{"formula": "tetragonal ScKr2F7", "sg": "P4mm", "case": "(211) slab", "xc": "r²SCAN", "surface energy [J/m2]": 0.21}
{"formula": "Ba3SiSe5", "sg": "P63mc", "case": "(10-12) surface", "xc": "r²SCAN", "remark": "perhaps lowered by a distortion", "surface energy [J/m2]": 0.42}
{"formula": "tetragonal Cs4Sb2IBr2Cl9", "sg": "I-4m2", "case": "(112) slab", "xc": "r²SCAN", "surface energy [J/m2]": 0.08}
{"formula": "LiFe2Ga4", "sg": "I4/mmm", "case": "(211) surface", "xc": "r²SCAN", "surface energy [J/m2]": 1.13}
{"formula": "LuYCo2C2", "sg": "P-4m2", "case": "(001) surface", "xc": "r²SCAN", "surface energy [J/m2]": 2.10}
{"formula": "monoclinic SiTeSe", "sg": "P21/m", "case": "(111) slab", "xc": "r2SCAN+rVV10", "surface energy [J/m2]": 0.20}
{"formula": "CaNb3O8", "sg": "Cm", "case": "(40-1) surface", "xc": "r²SCAN", "surface energy [J/m2]": 0.75}
{"formula": "tetragonal Sr8CoBi3N3", "sg": "P4/mmm", "case": "(101) slab", "xc": "r2SCAN+rVV10", "surface energy [J/m2]": 0.86}
{"formula": "monoclinic Bi2Mg8Te5", "sg": "C2", "case": "(11-2) slab", "xc": "r2SCAN+rVV10", "surface energy [J/m2]": 0.51}
{"formula": "rhombohedral CeBi3Ir4O14", "sg": "R-3m", "case": "(21-31) slab", "xc": "r²SCAN", "surface energy [J/m2]": 1.17}
{"formula": "O3-type sodium thiochromite", "case": "(10-14) slab", "xc": "r²SCAN", "surface energy [J/m2]": 0.54}
{"formula": "tetragonal Rh5BeAl4", "sg": "P4/mmm", "case": "(111) slab", "xc": "r²SCAN", "surface energy [J/m2]": 2.40}
{"formula": "Nb3O", "sg": "R-3c", "case": "(11-23) surface", "xc": "r²SCAN", "surface energy [J/m2]": 1.79}
{"formula": "orthorhombic Ni4PtCu", "sg": "Amm2", "case": "(115) slab", "xc": "r²SCAN", "surface energy [J/m2]": 2.09}
{"formula": "rhombohedral Pd3Sn2S2", "sg": "R-3m", "case": "(10-14) slab", "xc": "r2SCAN+rVV10", "surface energy [J/m2]": 0.82}
{"formula": "6H-carborundum", "sg": "P63mc", "case": "(10-10) slab", "expt.": "SiC (phase not stated): mean surface energy 2.8 J/m² (ceramic)", "xc": "r²SCAN", "surface energy [J/m2]": 3.59}
{"formula": "hexagonal Ru2B3", "sg": "P63/mmc", "case": "(20-25) slab", "xc": "r²SCAN", "surface energy [J/m2]": 2.92}
{"formula": "triclinic Tl2Se2O7", "sg": "P1", "case": "(1-11) slab", "xc": "r²SCAN", "surface energy [J/m2]": 0.15}
{"formula": "BaSr2MnPHF4", "sg": "R3m", "case": "(11-20) surface", "xc": "r²SCAN", "surface energy [J/m2]": 0.66}
{"formula": "LiNbO3-type lead nickelate", "case": "(10-17) slab", "xc": "r²SCAN", "surface energy [J/m2]": 1.02}
{"formula": "tetragonal palladium(II) disulfate", "sg": "I4/m", "case": "(110) slab", "xc": "r2SCAN+rVV10", "surface energy [J/m2]": 0.40}
{"formula": "rhombohedral Sn2V3S6", "sg": "R-3", "case": "(10-11) slab", "xc": "r²SCAN", "remark": "perhaps lowered by a distortion", "surface energy [J/m2]": 0.41}
{"formula": "Co2NiZnGa2", "sg": "P-3m1", "case": "(10-12) surface", "xc": "r²SCAN", "surface energy [J/m2]": 1.65}
{"formula": "orthorhombic Co3MnO8", "sg": "Cmmm", "case": "(310) slab", "xc": "r²SCAN", "surface energy [J/m2]": 1.34}